Q: What does PBEsol give for As1 In2 P1 [R3̄m, #166]?
A: The volume is 21.4 Å³ per atom.